First-principles data

With RPBE, we obtain for a single Al adatom at a type-A step edge (square microfacet) of Au(111) (remark: a lower site may have been missed; the adatom is metastable, as it's lower once it enters or rearranges the surface) an energy at the lower step edge relative to the terrace of -0.863 eV.